Computed values

At the r²SCAN+SOC level, As1 Ge5 W3 [C2, #5] (on the lattice of Ta3Ge5As) shows an electronic density of states near the Fermi level (within about 0.2 eV) of 0.404 states/eV per atom.
At the LAK level, VMoS4 [Pm] shows an electronic density of states near the Fermi level (within about 0.2 eV) of 0.425 states/eV per atom.
According to DFT (PBEsol), Ti2Se [P63/mmc] has an electronic density of states near the Fermi level (within about 0.2 eV) of 0.599 states/eV per atom, an unscreened plasma energy averaged over polarisation directions of 1.670 eV, a free-carrier plasma energy in the ab plane of 1.917 eV, a c-axis Drude plasma frequency of 1.007 eV, a direction-averaged resistivity scaling figure of merit (ρ_0λ) of 32.35 10⁻¹⁶ Ω m² and a resistivity–mean free path product in the basal plane of 25.33 10⁻¹⁶ Ω m².
According to r2SCAN meta-GGA, LaNiIn3 [I-4m2] has an electronic density of states near the Fermi level (within about 0.2 eV) of 0.607 states/eV per atom.
At the BLYP level, In3 Pd2 [P-3m1, #164] (+2.4% uniaxial strain along [0001], other dimensions held) shows an electronic density of states near the Fermi level (within about 0.2 eV) of 0.299 states/eV per atom and a uniaxial stress (+ tensile, − compressive) of 2.252 GPa.
According to HISS, Cr7Ge [Pm-3] (-1% biaxial strain in the (001) plane) has an electronic density of states near the Fermi level (within about 0.2 eV) of 0.443 states/eV per atom, a ΔE vs. the undeformed cell of 4.814 meV/atom and an average in-plane stress (tensile positive) of -7.029 GPa.
At the HSE06 hybrid DFT level, Ge2 Sn3 [Imm2, #44] shows an electronic density of states near the Fermi level (within about 0.2 eV) of 0.033 states/eV per atom.
At the r²SCAN+D3(BJ) level, Nb1 Se4 Ti1 [P2/m, #10] (+2% biaxial strain in the (001) plane, other dimensions held) shows an electronic density of states near the Fermi level (within about 0.2 eV) of 0.509 states/eV per atom, a ΔE vs. the undeformed cell of 8.187 meV/atom and an average in-plane stress (tensile positive) of 2.909 GPa.
According to PBEsol+SOC, C1 Ge1 Si1 [P3m1, #156] (at 1.5 GPa) has an electronic density of states near the Fermi level (within about 0.2 eV) of 0.194 states/eV per atom.
According to M11-L, Cu3 S4 Sb1 [P-43m, #215] has an electronic density of states near the Fermi level (within about 0.2 eV) of 0.228 states/eV per atom.
According to r2SCAN meta-GGA, Pt1 Rh1 Si1 [F-43m, #216] has an electronic density of states near the Fermi level (within about 0.2 eV) of 0.317 states/eV per atom, a ⟨v_F⟩ of 9.303 10⁵ m/s, an unscreened plasma energy averaged over polarisation directions of 7.169 eV and a direction-averaged resistivity scaling figure of merit (ρ_0λ) of 9.438 10⁻¹⁶ Ω m².
At the r2SCAN meta-GGA level, B1 Ca2 Co2 Si1 [Immm, #71] (-3% biaxial strain in the (100) plane) shows an electronic density of states near the Fermi level (within about 0.2 eV) of 0.446 states/eV per atom and an average in-plane stress (tensile positive) of -4.717 GPa.
According to DFT-LDA, Hf2 S2 Se4 V1 [P3m1, #156] has an electronic density of states near the Fermi level (within about 0.2 eV) of 0.336 states/eV per atom, a near-E_F spin polarization of 78.75 % and a largest local spin magnetic moment μ_spin of 1.147 μB.
According to AM05, CaAgAl4 [F-43m] (remark: doubtful) has an electronic density of states near the Fermi level (within about 0.2 eV) of 0.680 states/eV per atom.
According to HSE06 hybrid DFT, In1 Ru2 Y3 [P4/mmm, #123] (+2% biaxial strain in the (110) plane, other dimensions held) has an electronic density of states near the Fermi level (within about 0.2 eV) of 0.434 states/eV per atom, a ΔE vs. the undeformed cell of 10.38 meV/atom and an average in-plane stress (tensile positive) of 3.606 GPa.
According to r2SCAN meta-GGA, FeB-type HfSi [Pnma, #62] (+0.5% biaxial strain in the (100) plane) has an electronic density of states near the Fermi level (within about 0.2 eV) of 0.204 states/eV per atom, a ΔE vs. the undeformed cell of 0.753 meV/atom and an average in-plane stress (tensile positive) of 1.472 GPa.
At the SG4 level, Au5 Cu1 [Pmmm, #47] shows an electronic density of states near the Fermi level (within about 0.2 eV) of 0.284 states/eV per atom.
According to N12, Ag4 Pd1 Rh1 [Pmmm, #47] has an electronic density of states near the Fermi level (within about 0.2 eV) of 0.552 states/eV per atom, a near-E_F spin polarization of -26.90 % and a largest local spin magnetic moment μ_spin of 0.509 μB.
At the r2SCAN meta-GGA level, Hf2TaTiN2 [Amm2] shows an electronic density of states near the Fermi level (within about 0.2 eV) of 0.389 states/eV per atom, an unscreened plasma energy averaged over polarisation directions of 3.868 eV and a direction-averaged resistivity scaling figure of merit (ρ_0λ) of 15.34 10⁻¹⁶ Ω m².
At the DFT (PBEsol) level, C1 Hf1 N2 Nb2 [Immm, #71] shows an electronic density of states near the Fermi level (within about 0.2 eV) of 0.403 states/eV per atom, an unscreened plasma energy averaged over polarisation directions of 7.543 eV, a direction-averaged resistivity scaling figure of merit (ρ_0λ) of 6.827 10⁻¹⁶ Ω m², a ν_VRH of 0.289, a polycrystalline P-wave velocity of 6.952 km s⁻¹ and a speed of sound (shear waves, polycrystal) of 3.786 km s⁻¹.
At the WC level, Co1 V1 [Pm-3m, #221] shows an electronic density of states near the Fermi level (within about 0.2 eV) of 1.043 states/eV per atom, a ⟨v_F⟩ of 2.585 10⁵ m/s, a near-E_F spin polarization of 71.46 % and a largest local spin magnetic moment μ_spin of 1.232 μB.
According to AM05, As1 Pd5 Zn1 [P4/mmm, #123] has an electronic density of states near the Fermi level (within about 0.2 eV) of 0.408 states/eV per atom.
According to HSE06+D3(BJ), Pd5 Se2 Sn1 [I4/mmm, #139] has an electronic density of states near the Fermi level (within about 0.2 eV) of 0.291 states/eV per atom, a Voigt–Reuss–Hill shear modulus of 47.71 GPa, a VRH Young's modulus of 122.1 GPa, a second-order elastic constant C11 of 170.0 GPa, a second-order elastic constant C12 of 94.74 GPa and a second-order elastic constant C13 of 67.60 GPa.
According to HSE06 hybrid DFT, MgIr2Al3 [P4/mmm] has an electronic density of states near the Fermi level (within about 0.2 eV) of 0.237 states/eV per atom.
According to DFT (PBEsol), Mn1 Ta2 V3 [R-3m, #166] (on the lattice of Zr2V3Mn) has an electronic density of states near the Fermi level (within about 0.2 eV) of 0.493 states/eV per atom.
According to r2SCAN meta-GGA, Bi1 P1 Tl2 [I-42d, #122] has an electronic density of states near the Fermi level (within about 0.2 eV) of 0.092 states/eV per atom.
At the M06-SX level, Mo1 Nb2 Pt1 [P4/mmm, #123] shows an electronic density of states near the Fermi level (within about 0.2 eV) of 0.598 states/eV per atom and a ⟨v_F⟩ of 5.876 10⁵ m/s.
At the HSE06 hybrid DFT level, C1 Hf1 Si1 V1 [Pmn21, #31] (on the lattice of HfTiCSi) shows an electronic density of states near the Fermi level (within about 0.2 eV) of 0.512 states/eV per atom.
According to DFT (PBEsol), VP4 [C2/c] (-1.6% biaxial strain in the (100) plane) has an electronic density of states near the Fermi level (within about 0.2 eV) of 0.431 states/eV per atom, a ΔE vs. the undeformed cell of 6.005 meV/atom and an average in-plane stress (tensile positive) of -4.093 GPa.
According to PBEsol+SOC, Ni1 Ru1 [P4/nmm, #129] has an electronic density of states near the Fermi level (within about 0.2 eV) of 1.308 states/eV per atom and a ⟨v_F⟩ of 3.416 10⁵ m/s.
At the BLYP level, Nb1 O6 Sr2 Ti1 [I4/m, #87] shows an electronic density of states near the Fermi level (within about 0.2 eV) of 0.224 states/eV per atom.
At the rMS-RPBEl level, Ga3 Hf2 Zr1 [Cmmm, #65] (+2.25% biaxial strain in the (001) plane) shows an electronic density of states near the Fermi level (within about 0.2 eV) of 0.722 states/eV per atom, a ΔE vs. the undeformed cell of 12.33 meV/atom and an average in-plane stress (tensile positive) of 4.553 GPa.